First-principles data

According to hybrid DFT (HSE06), a disordered solid solution of MoTe0.515S1.485 in R3m has a theoretical band gap with spin-orbit coupling of 1.47 eV, a theoretical least direct gap of 1.89 eV and a theoretical gap bowing of -0.27 eV.
According to DFT (r2SCAN), the (100) surface of titanium phosphide Ti4P3 in I-43d (terminated by 2 Ti, with 2 P beneath) has a work function of 3.60 eV.
At the DFT (r2SCAN) level, interstitial H next to interstitial H in wurtzite AlN in P63mc shows a metastable transition level above valence band (+2/+1) of 2.97 eV, a metastable transition level above valence band (+1/0) of 0.35 eV, a metastable transition level above valence band (0/-1) of 4.85 eV and a metastable transition level above valence band (-1/-2) of 2.37 eV.
According to DFT (r2SCAN), the (100) surface of Y3Ga5 intermetallic in Pnma (Ga-terminated, with Ga and 2 Y beneath) has a work function of 3.58 eV.
At the r2SCAN+rVV10 with HSE06 band edges level, a hydrogen interstitial defect in barium triselenide (BaSe3) in P-421m (remark: further charges may be stable) shows a transition level above valence band (+1/-1) of 1.01 eV and a transition level below conduction band (+1/-1) of 0.90 eV.
According to r2SCAN+rVV10, MnNbSe4 in P2/m has a volume of 22.4 Å³ per atom.
At the DFT (r2SCAN) level, the (110) surface of Al2CS in I-42d (Al-terminated, with CS beneath, from the bulk band edges) shows an ionization potential of 5.95 eV.
At the hybrid DFT (HSE06) level, thulium on the mercury site in HgGa4As4Se in R3m (remark: 4f levels left out) shows a transition level above valence band (+1/0) of 0.98 eV and a transition level below conduction band (+1/0) of 0.00 eV.
At the r2SCAN with HSE06 band edges level, silicon on the arsenic site in AgAsTeO6 in P-31c (in equilibrium with the host's decomposition products) (remark: further charges may be stable) shows a formation energy with Fermi level in mid gap of 1.24 eV.
At the r2SCAN+rVV10 level, Ga2NpF6 in P-3m1 shows a net moment of 0.00 μB per atom.
According to hybrid DFT (HSE06), the (100) surface of lanthanum hafnium selenide La2HfSe5 in Pnma (Se-terminated, with Se and 2 La beneath, from the bulk band edges) has an ionization potential of 4.72 eV.
At the r2SCAN+rVV10 level, the (100) surface of CsCl-type ThBi (terminated by half a layer of Bi, with Th beneath) shows an outer atoms move out from slab middle (Bi) of -0.21 Å.